{"compound": "A15 Mo3Ge", "system": "at the lattice parameters of Mo3Si", "method": "SCAN", "mean density of states in a window of roughly ±0.2 eV centred on EF [states/eV per atom]": 0.474}
{"compound": "β-ZrSi", "method": "GGA-PBEsol", "mean density of states in a window of roughly ±0.2 eV centred on EF [states/eV per atom]": 0.282, "mean magnitude of the group velocity on the Fermi surface [10⁵ m/s]": 4.993, "GH [GPa]": 97.35, "polycrystalline Young's modulus (Hill) [GPa]": 240.7, "total energy with respect to the Pnma structure [meV atom⁻¹]": -0.04, "ν (Hill average)": 0.236}
{"compound": "Ag3In3Bi2", "space_group": "Pm", "method": "revPBE", "mean density of states in a window of roughly ±0.2 eV centred on EF [states/eV per atom]": 0.384}
{"compound": "ZrWN2", "space_group": "P-6m2", "method": "GGA-PBE", "mean density of states in a window of roughly ±0.2 eV centred on EF [states/eV per atom]": 0.392, "mean magnitude of the group velocity on the Fermi surface [10⁵ m/s]": 6.187}
{"compound": "TiMo3CN3", "space_group": "P3m1", "system": "(0001) plane strained biaxially by -0.8%", "method": "vdW-DF-cx", "mean density of states in a window of roughly ±0.2 eV centred on EF [states/eV per atom]": 0.300, "E_strained − E_unstrained [meV atom⁻¹]": 2.847, "mean biaxial stress (tension positive) [GPa]": -5.998}
{"compound": "GaAl2", "space_group": "P-3m1", "system": "(0001) plane strained biaxially by -1.2%", "method": "LDA", "mean density of states in a window of roughly ±0.2 eV centred on EF [states/eV per atom]": 0.388, "mean magnitude of the group velocity on the Fermi surface [10⁵ m/s]": 13.43, "E_strained − E_unstrained [meV atom⁻¹]": 2.264}
{"compound": "Sr2MnFeO6", "space_group": "Fm-3m", "system": "at 5 GPa", "method": "GGA-PBE", "remark": "doubtful", "mean density of states in a window of roughly ±0.2 eV centred on EF [states/eV per atom]": 0.253, "spin polarisation near the Fermi level [%]": 48.87}
{"compound": "TaGa", "space_group": "P4/mmm", "method": "GGA-PBE", "mean density of states in a window of roughly ±0.2 eV centred on EF [states/eV per atom]": 0.423, "mean magnitude of the group velocity on the Fermi surface [10⁵ m/s]": 6.254}